Computed values

* PbAg2BeSe4 in I-4: GGA-PBEsol shear modulus (Hill average) 16.08 GPa, Young's modulus (Hill average) 44.08 GPa, elastic constant C11 71.37 GPa, elastic constant C12 52.78 GPa, elastic constant C13 48.90 GPa, elastic constant C33 66.91 GPa
* tetragonal K$_{2}$NaLiTe$_{2}$ in P$\bar{4}$m2, No. 115: GGA-PBEsol shear modulus (Hill average) 10.36 GPa, Young's modulus (Hill average) 26.37 GPa, elastic constant C11 35.76 GPa, elastic constant C12 8.46 GPa, elastic constant C13 14.16 GPa
* Tl3In2I5 in C2/m: GGA-PBEsol shear modulus (Hill average) 7.30 GPa, Young's modulus (Hill average) 19.30 GPa, Poisson's ratio (Hill average) 0.321, longitudinal speed of sound in a polycrystal 2.132 km/s, transverse speed of sound in a polycrystal 1.094 km/s
* monoclinic Mg$_{2}$CdI$_{6}$ in C2/m, No. 12: PET-OMat-S+D3(BJ) (machine-learned potential) shear modulus (Hill average) 9.58 GPa, Young's modulus (Hill average) 24.31 GPa, Poisson's ratio (Hill average) 0.268
* cubic BaMg$_{3}$O$_{4}$ in Pm$\bar{3}$m, No. 221: MACE-MPA-0 (machine-learned potential) shear modulus (Hill average) 52.65 GPa, Young's modulus (Hill average) 133.8 GPa, highest zone-centre vibration of the computed cell 536.5 cm⁻¹, Poisson's ratio (Hill average) 0.270, longitudinal speed of sound in a polycrystal 6.488 km/s, transverse speed of sound in a polycrystal 3.640 km/s
* tetragonal Ca$_{2}$MgNAs in P4/mmm, No. 123: GGA-PBEsol shear modulus (Hill average) 60.09 GPa, Young's modulus (Hill average) 141.2 GPa, elastic constant C11 157.9 GPa, elastic constant C12 17.69 GPa, elastic constant C13 34.59 GPa, elastic constant C33 164.5 GPa
* trigonal B$_{2}$Al$_{2}$P$_{3}$As in P3m1, No. 156: PET-OMat-S (machine-learned potential) shear modulus (Hill average) 68.64 GPa, Young's modulus (Hill average) 167.5 GPa, elastic constant C11 177.3 GPa, elastic constant C12 50.80 GPa, elastic constant C13 42.61 GPa, elastic constant C33 286.0 GPa
* orthorhombic HfPb$_{2}$GeO$_{8}$ in Immm, No. 71: PET-MAD-S 1.6+D3(BJ) (machine-learned potential) shear modulus (Hill average) 76.18 GPa, Young's modulus (Hill average) 200.8 GPa, Poisson's ratio (Hill average) 0.318, longitudinal speed of sound in a polycrystal 5.671 km/s, transverse speed of sound in a polycrystal 2.932 km/s, elastic Debye temperature 422.3 K
* Mg2Zn3Se5 in R3m: PET-MAD-S 1.6 (machine-learned potential) shear modulus (Hill average) 23.47 GPa, Young's modulus (Hill average) 61.51 GPa, elastic constant C11 91.81 GPa, elastic constant C12 37.02 GPa, elastic constant C13 31.67 GPa, elastic constant C33 102.7 GPa
* tetragonal B$_{5}$N$_{4}$As in I$\bar{4}$, No. 82: PET-OMAD-S (machine-learned potential) shear modulus (Hill average) 264.5 GPa, Young's modulus (Hill average) 609.5 GPa, elastic constant C11 596.2 GPa, elastic constant C12 133.3 GPa, elastic constant C13 145.0 GPa, elastic constant C33 589.4 GPa
* trigonal Bi$_{4}$P$_{2}$Se$_{3}$ in P$\bar{3}$m1, No. 164: DFT-LDA shear modulus (Hill average) 37.13 GPa, Young's modulus (Hill average) 90.94 GPa, elastic constant C11 119.5 GPa, elastic constant C12 29.90 GPa, elastic constant C13 34.28 GPa
* monoclinic Cd$_{2}$MgSTe$_{2}$ in Cm, No. 8: GGA-PBEsol shear modulus (Hill average) 14.35 GPa, Young's modulus (Hill average) 38.89 GPa, Poisson's ratio (Hill average) 0.355, longitudinal speed of sound in a polycrystal 3.605 km/s, transverse speed of sound in a polycrystal 1.710 km/s